Crystal; Symmetry; Method; Imaginary dielectric function ε_2 (interband only) at 0.5 eV; Imaginary dielectric function ε_2 (interband only) at 0.75 eV; Imaginary dielectric function ε_2 (interband only) at 1 eV; Imaginary dielectric function ε_2 (interband only) at 1.25 eV; Imaginary dielectric function ε_2 (interband only) at 1.5 eV; Imaginary dielectric function ε_2 (interband only) at 2 eV
Cu2 Hf2 In2 Ni1 Pd1; No. 115; DFT-r2SCAN; 19; 26; 32; 30; 25; 13
Ni4PtSn; P6/mmm; DFT-r2SCAN; 72; 50; 36; 32; 25; 20